Simulation summary

* TiSi$_{3}$C$_{4}$ in R3m, neutral Cu interstitial defect, 32-atom supercell, referenced to the pure elements: PET-OMat-S (machine-learned potential) energy of formation 2.6 eV
* SnMgTiTe$_{4}$, Sn-site Bi in a sheet, 1/4 substitution: DFT (PBE) (remark: doubtful) work function Φ 4.9 eV
* CoWP in Pnma: MACE-MPA-0 (machine-learned potential) volume per atom 12 Å³ per atom
* MgLaAuAl (110) in F$\bar{4}$3m, 12.7 Å thick film: optB88-vdW (remark: doubtful: it includes the strain energy of another functional's geometry) surface formation energy 0.9 J m⁻²
* AuCd3 in Pm-3m, (111) surface, 4.9 Å film: DFT (PBEsol) surface formation energy 0.6 J m⁻²
* ZrVC$_{2}$ (10$\bar{1}$0) in R$\bar{3}$m, 4.5 Å thick film: r2SCAN meta-GGA DOS near E$_{F}$ (about ±0.2 eV) 0.682 states/eV per atom
* AlN (aluminium nitride) in Fm$\bar{3}$m, (110) face, 10.0 Å thick film: LAK (remark: doubtful: it includes the strain energy of another functional's geometry) surface formation energy 3.4 J m⁻²
* Mg$_{2}$ZnO$_{3}$ (010) in C2/m, 13.6 Å thick film: DFT (PBE) EA 3.6 eV
* ordered Mg$_{0.5}$Cd$_{0.5}$S$_{0.5}$Se$_{0.5}$ (11$\bar{2}$0) in R3m, 4.2 Å thick film: PBE+D4 EA 3.6 eV
* Sn$_{2}$Si$_{3}$CGe$_{4}$ in Cm: optB88-vdW volume per atom 22 Å³ per atom
* Ga5P2As2Sb in R3m: PET-MAD-S 1.6+D3(BJ) (machine-learned potential) volume per atom 23 Å³ per atom
* MnPd$_{2}$Li in Fm$\bar{3}$m, neutral Pd vacancy, 32-atom supercell, referenced to the pure elements: r2SCAN meta-GGA (remark: doubtful: it includes the strain energy of another functional's geometry) energy of formation 1.6 eV
* ZnO in F-43m, neutral Zn vacancy, 32-atom cell: r2SCAN meta-GGA (remark: doubtful: the moment doesn't fit the electron count, so bands are partly filled on this k-mesh) cell spin magnetic moment 1.807 Bohr magnetons, largest on-site spin moment 0.217 Bohr magnetons
* ordered HfS$_{1.5}$Se$_{0.5}$ in Cm: MACE-MPA-0+D3(BJ) (machine-learned potential) G$_{VRH}$ 25.70 GPa, E$_{VRH}$ 63.83 GPa, isotropic Poisson ratio (VRH) 0.242
* ordered W$_{0.75}$Mo$_{0.25}$ in P2$_{1}$/m: EAM (force field) volume per atom 16 Å³ per atom
* Ga$_{4}$Al$_{2}$As$_{5}$Sb in Pm, Sb-site Te, 1/4 substitution: DFT-LDA (remark: doubtful: it includes the strain energy of another functional's geometry) ΔE$_{sub}$ -0.2 eV